Calculated properties

According to r²SCAN, Be2BrF3 (C2) has a total (electronic + ionic) dielectric constant used for polaron modeling of 4.0.

According to r²SCAN, MgKP (P4/nmm, no. 129) has a total (electronic + ionic) dielectric constant used for polaron modeling of 10.2.